Calculated properties

rocksalt-structured ZnO with 25% of its cation sites taken by Li and 25% by Sc, fully relaxed, single Zn24Li12Sc12O48 SQS; HSE06 on r2SCAN+rVV10 geometries (remark: this method missed its lab check); calculated VBM–CBM gap (counting any defect levels): 4.4 eV
monoclinic (P21/c) HfO2 with Nb on 6.25% of the cation sites and N on 3.12% of the anion sites, stress-free, one quasi-random Hf30Nb2O62N2 cell; DFT (LDA) (remark: not checked against measurements); calculated VBM–CBM gap (counting any defect levels): 3.1 eV